DFT results

rVV10 predicts that a sheet of Mo2S3Se (Pm) (4 layers) (remark: doubtful) has a VBM depth below vacuum of 5.86 eV. DFT (PBE) predicts that a substitutional C impurity at the N site (C_N) in AgSrN (#131) (1 in 8) has a lattice parameter along the a axis of 4.098 Å, a cell length c of 7.268 Å, an average distance from the dopant site to its 2 nearest neighbors of 2.010 Å and a relative change in volume per atom of 0.682 %.